At the WC level, K2CaSn2S4 (potassium calcium tin sulfide) (C2/m) shows a CBM effective mass of 0.42 m_e.

According to DFT (PBEsol), KLaSn2O6 (potassium lanthanum tin oxide) (Imm2) has a CBM effective mass of 0.41 m_e.

At the HSE06+D3(BJ) level, InAl2S3 (indium aluminum sulfide) (C2/m) shows a CBM effective mass of 0.56 m_e.

At the DFT (r2SCAN) level, SnGe3Si2N8 (R3m) shows a CBM effective mass of 0.42 m_e.

According to HSEsol, NaInS2 (sodium indium sulfide) (P3m1) has a CBM effective mass of 0.21 m_e.

According to DFT (PBEsol), Al5Ga2As2Sb5 (R3m) (remark: doubtful: the gap is so narrow that the bands may be inverted) has a CBM effective mass of 0.07 m_e.

At the DFT (PBEsol) level, Rb4SeTe (R-3m) shows a CBM effective mass of 0.30 m_e.

According to DFT (r2SCAN), Sc2AlGaN4 (R3m) has a CBM effective mass of 0.42 m_e.